Ra4Sn (P4/nbm) | r²SCAN | μ_0M_s: 0.00 T
VO2(B) (C2/m) | r²SCAN | μ_0M_s: 0.34 T | unsigned degree of spin polarisation at E_F: 100 % | magnetic energy difference ΔE = E_other − E_FM (lowest-energy other order): 10 meV per magnetic atom
WMoO4 (P-421m) | r2SCAN+U | μ_0M_s: 0.00 T | magnetic energy difference ΔE = E_other − E_FM (lowest-energy other order): -17 meV per magnetic atom